crystal  space group  system  theory  remark  result
perovskite BaTiO3 with 1 K for Ba and 1 Nb for Ti in 8 formula units  -  one quasi-random cell, stress-free, space group Cm, pseudocubic axes a ≤ b ≤ c, single domain at 0 K and fixed strain  LDA  the same calculation in r2SCAN+rVV10 missed its lab check; seems to include a switch that may be irreversible; the cell is polar, so this may be a frozen ferroelectric's response  c-axis large-signal dielectric constant κ for a ±1 MV/cm field swing 246; induced polarization at 1 MV/cm in the stiffer direction along the c axis 5.53 μC/cm2; stored energy density U for a 1 MV/cm field in the less polarizable sense of the c axis 2.57 J/cm³; field-induced polarisation along c at 1 MV/cm, softer sense 37.92 μC/cm2; stored energy density at 1 MV/cm along c (softer field polarity) 3.23 J/cm³
luzonite-type Ga3AlAs4  -  Sb-for-Ga substitution (SbGa), chemically ordered alloy  r2SCAN with HSE06 band edges  -  ZPL position for electron capture by a center of charge +2 0.97 eV; Franck-Condon shift d_FC for capture of an electron by a center of charge +2 0.17 eV; mean phonon energy of the q → q − 1 electron-capture transition with q = +2 26 meV; lower bound on the Huang–Rhys factor S for electron capture in charge state +2 6.5; classical electron capture barrier ΔE_b (initial charge +2) 0.93 eV; free-to-bound emission linewidth at 300 K (electron capture in charge state +2) 0.23 eV
In-Ga-Zn oxide (amorphous, 1:2:1 metal atomic ratio)  -  In atom (bonded to 6 O; 3.51 Å from the defect) at interstitial H (charge +1; as a hydroxyl; nearest metals Ga at 2.4 Å, Zn at 2.6 Å, Ga at 2.7 Å, Ga at 3.3 Å and In at 3.4 Å)  LAK on r2SCAN geometries  such values missed their lab check, which had only other elements; a learned potential made the glass  quadrupole coupling constant C_Q of ¹¹⁵In 204 MHz
B at the Cu(111)/TaN(0001) coincidence interface with N-terminated WC-type TaN  -  area per solute 0.66 nm², supercell with 4:3 surface cells, rotation angle 30°, in-plane strains in TaN of -0.6% and -0.6%  r2SCAN  this method missed its lab check; an idealized interface, with no sites tried inside the TaN; the fracture surfaces are metastable  Δ(2γ_int) per solute atom in the Rice-Wang model, solute on the TaN fracture surface (negative = embrittling) -1.30 eV; solute-induced change in the work of separation per unit area, with the solute left on the TaN fracture surface -0.31 J/m2
N on O's site with added F near the interface of amorphous SiO2 on amorphous InGaZnO4  -  1.3 Å into the amorphous InGaZnO4 from interface 1  HSE06  one site in one model; one charge is only metastable; the glass itself may hold the carrier; includes a wider rearrangement of the stack; an unsure charge correction; its depth differs with its charge; this method missed its lab check  +1/0 CTL referenced to the VBM of amorphous InGaZnO4 3.02 eV
titanium monosilicide (TiSi)  #62  interstitial Fe (Fe_i) diffusion, lattice constants b < c < a  r2SCAN  not checked against measurements  migration barrier E_m (∥ [010]) 1.65 eV; E_m (3D) 2.08 eV; transition-state solution energy of Fe, highest saddle, vs. elemental bulk Fe 4.24 eV
non-crystalline In-Ga oxide of metal composition In:Ga = 1:2  -  O atom (bonded to 2 In and 1 Ga at 1.82 to 2.19 Å), non-defective cell, melt-quench realization 6  LAK on r2SCAN geometries  such values missed their lab check; a learned potential made the glass  ¹⁷O QCC (C_Q) 5.14 MHz
4H-silicon carbide  -  vanadium-for-Si substitution, 4H polytype, charge -1, spin 1, on the quasi-cubic site of Si, about C3v symmetry, nucleus: Si with 4 C at 1.85 to 1.91 Å, 3.14 Å from the atom with the most spin, mean of 3 alike  DD-PBE0 on HSE06 geometries  -  Voronoi atomic spin population ρ 0.009 electrons